## Ni4Cu3Sn [Pmma]
r2SCAN results
mean Bader basin volume (Ni): 11.6 Å³
mean Bader basin volume (Cu): 11.3 Å³
mean Bader basin volume (Sn): 15.1 Å³

## tetragonal Sr₅ZnIn₄ [P4/mmm]
r2SCAN results
mean Bader basin volume (Sr): 22.0 Å³
mean Bader basin volume (Zn): 38.4 Å³
mean Bader basin volume (In): 44.6 Å³

## BaIn2GaSn [Imm2]
r2SCAN results
mean Bader basin volume (Ba): 29.9 Å³
mean Bader basin volume (In): 28.7 Å³
mean Bader basin volume (Ga): 25.6 Å³
mean Bader basin volume (Sn): 33.3 Å³

## Ca3Rh [P63/m]
r2SCAN results
mean Bader basin volume (Ca): 21.1 Å³
mean Bader basin volume (Rh): 56.9 Å³

## orthorhombic IrIn₂ [Fddd]
r2SCAN results
mean Bader basin volume (Ir): 21.4 Å³
mean Bader basin volume (In): 19.2 Å³

## monoclinic Cu₂RuO₅ [C2/m]
r²SCAN+U results
mean Bader basin volume (Cu): 9.8 Å³
mean Bader basin volume (Ru): 12.5 Å³
mean Bader basin volume (O): 14.4 Å³

## tetragonal SrCuAuSi₂ [I4̄m2]
r2SCAN results
mean Bader basin volume (Sr): 17.3 Å³
mean Bader basin volume (Cu): 15.2 Å³
mean Bader basin volume (Au): 23.7 Å³
mean Bader basin volume (Si): 18.3 Å³

## monoclinic NH₄SCN [P2₁/c]
r²SCAN+rVV10 results
mean Bader basin volume (C): 11.9 Å³
mean Bader basin volume (H): 2.8 Å³
mean Bader basin volume (N): 18.5 Å³
mean Bader basin volume (S): 29.8 Å³

## monoclinic Ba₃SbO₆ [P2₁/c]
r2SCAN results
mean Bader basin volume (Ba): 24.1 Å³
mean Bader basin volume (Sb): 9.0 Å³
mean Bader basin volume (O): 15.7 Å³

## orthorhombic Nb₁₃Pt₃ [Amm2]
r2SCAN results
mean Bader basin volume (Nb): 16.4 Å³
mean Bader basin volume (Pt): 22.0 Å³

## triclinic C₁₃H₉N₃O₆S₂ [P1̄]
r²SCAN+rVV10 results
mean Bader basin volume (C): 9.8 Å³
mean Bader basin volume (H): 5.7 Å³
mean Bader basin volume (O): 16.0 Å³
mean Bader basin volume (N): 7.0 Å³
mean Bader basin volume (S): 24.4 Å³

## Ca3PdP2 [Pnma]
r2SCAN results
mean Bader basin volume (Ca): 14.6 Å³
mean Bader basin volume (Pd): 23.9 Å³
mean Bader basin volume (P): 34.1 Å³

## orthorhombic ScZnGaAl [Pmmm]
r2SCAN results
mean Bader basin volume (Sc): 11.2 Å³
mean Bader basin volume (Zn): 17.9 Å³
mean Bader basin volume (Ga): 20.9 Å³
mean Bader basin volume (Al): 16.3 Å³

## monoclinic Rb₂TbTmTe₄ [P2/m]
r²SCAN+rVV10 results
mean Bader basin volume (Rb): 29.5 Å³
mean Bader basin volume (Tb): 18.4 Å³
mean Bader basin volume (Tm): 16.8 Å³
mean Bader basin volume (Te): 49.1 Å³

## orthorhombic Nb₅Ir [Cmmm]
r2SCAN results
mean Bader basin volume (Nb): 16.2 Å³
mean Bader basin volume (Ir): 22.3 Å³

## Cu2PaF8 [Fmm2]
r²SCAN+U results
mean Bader basin volume (Cu): 10.5 Å³
mean Bader basin volume (Pa): 14.4 Å³
mean Bader basin volume (F): 13.3 Å³

## cubic Mn₁₂Fe₁₇ [I4̄3m]
r2SCAN results
mean Bader basin volume (Mn): 12.0 Å³
mean Bader basin volume (Fe): 12.6 Å³

## monoclinic Ca₂Cu₂Ag [C2/c]
r2SCAN results
mean Bader basin volume (Ca): 15.0 Å³
mean Bader basin volume (Cu): 23.1 Å³
mean Bader basin volume (Ag): 29.7 Å³

## tetragonal CuAu₂Zn [P4/mmm]
r2SCAN results
mean Bader basin volume (Cu): 11.3 Å³
mean Bader basin volume (Au): 18.9 Å³
mean Bader basin volume (Zn): 11.0 Å³

## AgGaSeS [Cc]
r2SCAN results
mean Bader basin volume (Ag): 22.5 Å³
mean Bader basin volume (Ga): 13.6 Å³
mean Bader basin volume (Se): 30.1 Å³
mean Bader basin volume (S): 26.2 Å³

## orthorhombic BaCu₂Si₃ [Cmcm]
r2SCAN results
mean Bader basin volume (Ba): 23.8 Å³
mean Bader basin volume (Cu): 15.6 Å³
mean Bader basin volume (Si): 19.7 Å³

## monoclinic La₄AgC [C2/c]
r2SCAN results
mean Bader basin volume (La): 29.4 Å³
mean Bader basin volume (Ag): 36.8 Å³
mean Bader basin volume (C): 18.2 Å³

## monoclinic KSr₂LaTe₄ [P2/m]
r²SCAN+rVV10 results
mean Bader basin volume (K): 20.4 Å³
mean Bader basin volume (Sr): 20.8 Å³
mean Bader basin volume (La): 24.4 Å³
mean Bader basin volume (Te): 52.5 Å³

## hexagonal InBi [P6₃mc]
r²SCAN+rVV10 results
mean Bader basin volume (In): 30.4 Å³
mean Bader basin volume (Bi): 45.3 Å³

## monoclinic Cu₃Si [C2/m]
r2SCAN results
mean Bader basin volume (Cu): 11.2 Å³
mean Bader basin volume (Si): 13.0 Å³

## monoclinic Zn₄Ni₅Te₃O₁₈ [C2/c]
r²SCAN+U results
mean Bader basin volume (Zn): 9.8 Å³
mean Bader basin volume (Ni): 9.0 Å³
mean Bader basin volume (Te): 8.6 Å³
mean Bader basin volume (O): 12.1 Å³

## Ga4HCl6 [Pmn21]
r²SCAN+rVV10 results
mean Bader basin volume (Ga): 18.4 Å³
mean Bader basin volume (H): 8.6 Å³
mean Bader basin volume (Cl): 29.5 Å³

## monoclinic Ca₂Cu₂Ga₃ [C2/m]
r2SCAN results
mean Bader basin volume (Ca): 14.8 Å³
mean Bader basin volume (Cu): 18.7 Å³
mean Bader basin volume (Ga): 22.1 Å³

## tetragonal RhPdSb [P4/nmm]
r2SCAN results
mean Bader basin volume (Rh): 15.9 Å³
mean Bader basin volume (Pd): 18.6 Å³
mean Bader basin volume (Sb): 18.2 Å³

## Chevrel-phase UMo₆S₈
r2SCAN results
mean Bader basin volume (U): 21.1 Å³
mean Bader basin volume (Mo): 13.2 Å³
mean Bader basin volume (S): 21.8 Å³

## monoclinic Cs₂TlYCl₆ [P2₁/c]
r²SCAN+rVV10 results
mean Bader basin volume (Cs): 39.5 Å³
mean Bader basin volume (Tl): 30.9 Å³
mean Bader basin volume (Y): 13.8 Å³
mean Bader basin volume (Cl): 35.8 Å³

## orthorhombic CaLaPt₂In₄ [Amm2]
r2SCAN results
mean Bader basin volume (Ca): 14.4 Å³
mean Bader basin volume (La): 22.9 Å³
mean Bader basin volume (Pt): 27.3 Å³
mean Bader basin volume (In): 23.6 Å³